A neutral native Na interstitial in AsBr6Cs2Na (Fm-3m) (30-atom cell, chemical potentials of the pure elements) was studied in r²SCAN+rVV10 (remark: doubtful: it includes the strain energy of another functional's geometry), where its defect formation enthalpy ΔH_f equals -0.26 eV. A (11-20) film of MgCN2 (about 8 Å thick) was studied in HSE06 hybrid DFT, where its theoretical band-gap energy equals 4.53 eV. Within HSEsol, the (110) face of C5Hf4Zr (I4/m) (20.7 Å thin film) (remark: doubtful: it includes the strain energy of another functional's geometry) is found to have a surface energy per unit area of 3.02 J/m². GeNbTa (Pnma) was studied in DFT (PBEsol), where its incompressibility equals 201 GPa. Within MS-B86bl, the neutral Cs vacancy (next to 4 Au, 6 Cs and 4 I) in Au2Cs3I (P4/mmm) (24-atom cell, chemical potentials of the pure elements) (remark: doubtful: it includes the strain energy of another functional's geometry) is found to have a defect formation enthalpy ΔH_f of 2.08 eV. A Ga-on-Pb substitution in O3PbZr (Imma) (substituted fraction x = 1/8) was studied in BEEF-vdW (remark: doubtful: differences from other cells or methods may come from unequal k-meshes, smearings or other settings), where its largest single-site spin moment (m_max) equals 0.380 μB. A (11-20) film of ZnSnSbBi (about 9 Å thick (on the ordered crystal's own axes), with As for the outermost Bi) was studied in DFT (PBEsol), where its mean NN distance equals 2.614 Å, its distance between the outermost atomic planes equals 7.064 Å and its distance from a substituted site to the nearest host atom in the film equals 2.435 Å. A thin (10-10)-oriented layer of ORb2 (thickness ≈ 14 Å, Cs substituted for the outermost Rb) was studied in r2SCAN meta-GGA, where its CBM depth below vacuum equals 1.37 eV. A Te-on-As substitution (6-fold site) in As2CdSr2 (Cmc21) (substituted fraction x = 1/12) was studied in r²SCAN+D3(BJ)-ATM, where its theoretical largest spacing between adjacent energy levels near the Fermi level equals 1.058 eV and its theoretical energy gap between occupied and unoccupied states equals 0.000 eV. Within r²SCAN+D3(BJ), a 2D sheet of Nb2S10Sn3 (C2/m) (1 ML) is found to have a cleavage energy E_cl of 0.32 J/m². HfZrS6 (Pm) was studied in HSE06+D3(BJ), where its theoretical band-gap energy equals 1.86 eV. CdCsKO4Pb (P2/m) was studied in DFT (PBEsol), where its direction-averaged hole mass m_h (harmonic mean) equals 1.095 m_0, its polycrystalline shear modulus in the Voigt-Reuss-Hill approximation equals 31.40 GPa, its Hill-averaged Young's modulus equals 83.03 GPa, its highest Γ-point phonon frequency of the simulation cell equals 449.1 1/cm, its enthalpy of mixing ΔH_mix from the P2/m end members K2CdPbO4 and Cs2CdPbO4 equals 40.32 meV atom⁻¹ and its Voigt-Reuss-Hill Poisson ratio ν_VRH equals 0.322.